With DFT-r2SCAN, we obtain for Al(As) in monoclinic Sc4GeAsTe2 (P2/m) (1 out of 4) a substitution energy of 3.50 eV.